First-principles data

Calculations on Zr3Ge5 [Cmcm] with r2SCAN meta-GGA yield a bulk modulus B of 120 GPa.

With r2SCAN meta-GGA, we obtain for CaYGe2 [Cmcm] a bulk modulus B of 50 GPa.

With r2SCAN meta-GGA, we obtain for La2RuRhGe2 [P-4m2] a bulk modulus B of 73 GPa.

With r2SCAN meta-GGA, we obtain for HgZn3S4 [Pmn2_1] a bulk modulus B of 73 GPa.

Calculations on Mn3Cu [P4/nmm] with r2SCAN meta-GGA yield a bulk modulus B of 93 GPa.

Calculations on NiO2 [Fd-3m] with r2SCAN+U yield a bulk modulus B of 123 GPa.

With r2SCAN+rVV10, we obtain for LaCuSb2 [P4/nmm] a bulk modulus B of 73 GPa.

Calculations on K3CuTe2 [R-3c] with r2SCAN+rVV10 yield a bulk modulus B of 16 GPa.

Calculations on Y2Sc2HfN5 [R-3m] with GGA-PBEsol yield a bulk modulus B of 206 GPa.

With r2SCAN meta-GGA, we obtain for ThZr2O6 [C2/m] a bulk modulus B of 142 GPa.

With r2SCAN meta-GGA, we obtain for Ag2MgSn3Se2S6 [R-3m] a bulk modulus B of 62 GPa.

With r2SCAN meta-GGA, we obtain for Au2MnAl [Fm-3m] a bulk modulus B of 134 GPa.

Calculations on Zn2AlSbSe2 [Imm2] with r2SCAN meta-GGA yield a bulk modulus B of 58 GPa.

Calculations on Ca4Ce4Al4Ge3SiO24 [R3] with r2SCAN+U yield a bulk modulus B of 207 GPa.

Calculations on Sr10Ca2Ga4Al10O32Te [I-4] with r2SCAN meta-GGA yield a bulk modulus B of 92 GPa.

Calculations on Se2S [C2] with r2SCAN+rVV10 yield a bulk modulus B of 19 GPa.